DFT results

C11b Cr₂Al, In_{Al}, 1 of 9 replaced by OFR2 (remark: doubtful: it includes the strain energy of another functional's geometry) -> energy of substitution 1.4 eV
monoclinic MnCoPt₂Ni₂ [P2/m] by r²SCAN -> average volume per atom 13 Å^3/atom
orthorhombic BaPtBi₃ (010) [Pmn2₁], d_slab = 6.5 Å by r²SCAN -> avg. NN distance rNN 2.915 angstrom, film thickness t from the outermost nuclear positions 4.751 angstrom, minimum distance between any two atoms 2.767 angstrom
triclinic In₃P₂As [P1], S_{P} (site 1 of 3), 1 of 12 replaced by HSE06 (remark: doubtful) -> energy of substitution 0.4 eV
tetragonal KNaLi₂S₂ [P4mm], Sr_{K}, 1 of 4 replaced by r²SCAN (remark: doubtful) -> average bond length at the dopant site (9 nearest neighbors) 3.174 angstrom
tetragonal Sc₃SiN (100) [P4/mbm], d_slab = 9.1 Å by r²SCAN -> avg. NN distance rNN 2.269 angstrom, film thickness t from the outermost nuclear positions 8.371 angstrom, minimum distance between any two atoms 2.031 angstrom
tetragonal Ti₃Ru₂Fe [P4/mmm], Mn_{Ru}, 12.5% Mn-doped by r²SCAN -> cell parameter a 3.025 angstrom, cell parameter along the c axis 9.056 angstrom, average bond length at the dopant site (8 nearest neighbors) 2.603 angstrom, change in cell volume per atom -0.842 %
monoclinic Hf₃Zr₄N₇ [C2/m] by r²SCAN+D3(BJ)-ATM -> DOS within ~0.4 eV of EF 0.311 states/eV per atom